First-principles data

thortveitite-type scandium digermanate
functional: r2SCAN with the gap of HSE06, with independent particles
imaginary refractive index k of the film at 193 nm: 0.05
thin-film refractive index (n) at λ = 193 nm: 2.38

Mg3Se4 (#113)
functional: r2SCAN+rVV10 with the gap of HSE06, with independent particles
imaginary refractive index k of the film at 193 nm: 1.74
thin-film refractive index (n) at λ = 193 nm: 2.48

Nb2Zr3Si3O (#193)
functional: r2SCAN, with independent particles
imaginary refractive index k of the film at 193 nm: 2.15
thin-film refractive index (n) at λ = 193 nm: 2.11
thickness needed to block 193 nm light to OD 3: 49 nm

nickel(II) chromate (#63)
functional: r2SCAN with the gap of HSE06, with independent particles
imaginary refractive index k of the film at 193 nm: 1.61
thin-film refractive index (n) at λ = 193 nm: 1.93

Pd5GaI2 (I4/mmm)
functional: r2SCAN, with independent particles
imaginary refractive index k of the film at 193 nm: 1.26
thin-film refractive index (n) at λ = 193 nm: 1.87

LuHf3Pt4Sn4 (P-43m)
functional: r2SCAN, with independent particles
imaginary refractive index k of the film at 193 nm: 2.50
thin-film refractive index (n) at λ = 193 nm: 1.97
thickness needed to block 193 nm light to OD 3: 42 nm

BaIrSi3 (I4mm)
functional: r2SCAN, with independent particles
imaginary refractive index k of the film at 193 nm: 2.22
thin-film refractive index (n) at λ = 193 nm: 1.65
thickness needed to block 193 nm light to OD 3: 49 nm

Gd2Ti2O7 (Fd-3m)
functional: r2SCAN with the gap of HSE06, with independent particles
imaginary refractive index k of the film at 193 nm: 0.85
thin-film refractive index (n) at λ = 193 nm: 2.05